## ZnSr<sub>2</sub>S<sub>3</sub> (No. 62)
DFT-r2SCAN results
electronic permittivity by r2SCAN: 4.86

## SnY<sub>3</sub>Se<sub>2</sub> (No. 15)
DFT-r2SCAN results
net moment: 0.00 μB/atom

## Ti<sub>3</sub>B<sub>3</sub>N (No. 63)
DFT-r2SCAN results
phonon-limited resistivity at 300 K: 37.1 μΩ cm

## Ta<sub>3</sub>Si<sub>2</sub> (No. 127)
DFT-r2SCAN results
mean ε2 of the transitions between bands from 800 to 2500 nm: 38.4
mean absorption of a small sphere in water from 700 to 1350 nm: 4.7 μm² per μm³
mean absorption of a small sphere in water from 400 to 700 nm: 14.2 μm² per μm³

## Th<sub>3</sub>CeO<sub>8</sub> (No. 166)
DFT-HSE06 results
calculated band gap: 3.67 eV

## Ba2Sc2O5 (Ima2), temperature: 300
DFT-r2SCAN results
lattice thermal conductivity in its best direction at 300 K by the Boltzmann equation in r2SCAN: 3.83 W/(m K)
mean lattice thermal conductivity with one isotope of each element at 300 K by the Boltzmann equation in r2SCAN: 3.20 W/(m K)
share of the heat-carrying phonons' scattering that is by four-phonon collisions at 300 K by the Boltzmann equation in r2SCAN: 9.4 %
free path beyond which half of the heat is carried at 300 K by the Boltzmann equation in r2SCAN: 48.1 nm
lattice thermal conductivity along a at 300 K by the Boltzmann equation in r2SCAN: 2.71 W/(m K)
lattice thermal conductivity along b at 300 K by the Boltzmann equation in r2SCAN: 3.04 W/(m K)

## GaHfScGe<sub>3</sub> (No. 38)
DFT-r2SCAN results
width of the hyperbolic range of photon energy: 0.00 eV
chroma C*: 2
lightness L*: 78
redness a*: 2
yellowness b*: -1
least plasma energy over polarisations: 4.10 eV

## MnFe2Ge3 (Cmmm), compare: mixture
DFT (LDA) results
volume in LDA: 13.60 Å³ per atom
formation energy in LDA: -0.149 eV per atom
largest moment on an atom in LDA: 1.56 μB